| Crystal | Space group | System | Theory | PBEsol rms displacement of K along one axis at 298 K [Å] |
|---|---|---|---|---|
| KAgSe | P6<sub>3</sub>/mmc, #194 | element: K | PBEsol, harmonic | 0.148 |